{"formula": "MgZnO2", "sg": "Pmma", "case": "Al substituting for Zn, 1 in 8", "xc": "PBE+D3(BJ)", "lattice parameter along the a axis [Å]": 4.316, "unit-cell edge length b [Å]": 3.499, "lattice parameter c [Å]": 5.986, "average bond length at the dopant site (5 nearest neighbors) [Å]": 1.893, "change in average atomic volume [%]": -0.045}